Calculated properties

compound & system & method & remark & result \\
\hline
a free-standing (001) film of 2 cation layers cut from antipolar orthorhombic (Pbca) HfO2 & indexed on a 10.0 × 5.2 × 5.0 Å cell, bare & one-shot HSE06 on r2SCAN+rVV10 orbitals and geometries & not checked against measurements; the film left that phase as it relaxed, and what it became depends on the search & slab energy in excess of the bulk crystal divided by the total area of both surfaces 1.111 J/m^2; energy with respect to the bulk monoclinic (P21/c) phase 959.0 meV per cation \\
slab model of the orthorhombic Pca21 Hf0.5Zr0.5O2 (001) surface (free-standing, 7 cation layers) & polar axis along c, alternating Hf and Zr planes, clean surfaces labeled by the as-cut polarization & LDA on r2SCAN+rVV10 geometries & not checked against measurements; the film left that phase as it relaxed, and what it became depends on the search & slab energy in excess of the bulk crystal divided by the total area of both surfaces 1.727 J/m^2; energy with respect to the bulk monoclinic (P21/c) phase 451.0 meV per cation; E_vac at the face with positive polarisation charge referenced to E_vac at the face with negative polarisation charge 0.07 eV \\